Calculated properties

triclinic IrLa$_6$P$_2$Se$_3$ [P$\bar{1}$], H$_{\mathrm{i}}^{0}$ defect, relative to the pure elements, supercell of 36 atoms by PET-OMat-S (machine-learned potential) → formation energy -0.32 eV
Ba4Bi2S [C2/m], neutral S interstitial, 28-atom cell, from the pure elements by GGA-PBEsol → formation energy -1.78 eV
cubic yttrium copper oxide (YCu$_6$O$_8$) [Fm$\bar{3}$m], v$_{\mathrm{Y}}^{0}$ defect, relative to the pure elements, supercell of 60 atoms by BEEF-vdW (remark: doubtful: it includes the strain energy of another functional's geometry) → formation energy 11.05 eV
monoclinic GeSe$_8$Si$_2$Sn [C2], v$_{\mathrm{Sn}}^{0}$ defect, relative to the pure elements, supercell of 48 atoms by GGA-PBEsol → formation energy 3.55 eV
tetragonal hafnium cobalt germanide (HfCoGe) [P4/nmm], v$_{\mathrm{Co}}^{0}$ defect, relative to the pure elements, supercell of 24 atoms by WC (remark: doubtful: it includes the strain energy of another functional's geometry) → formation energy 1.40 eV
trigonal CaMn$_2$Bi$_2$ intermetallic [P$\bar{3}$m1], Mn$_{\mathrm{Bi}}^{0}$ defect, relative to the pure elements, supercell of 30 atoms by r²SCAN → formation energy 3.38 eV
hexagonal C$_2$Nb$_4$SiSn [P$\bar{6}$m2], Nb$_{\mathrm{Si}}^{0}$ defect, relative to the pure elements, supercell of 32 atoms by r²SCAN → formation energy 2.88 eV
tetragonal vanadium silver telluride (V$_4$AgTe$_8$) [I$\bar{4}$m2], Ag$_{\mathrm{Te}}^{0}$ defect (4-fold site), relative to the pure elements, supercell of 26 atoms by r²SCAN → formation energy 1.88 eV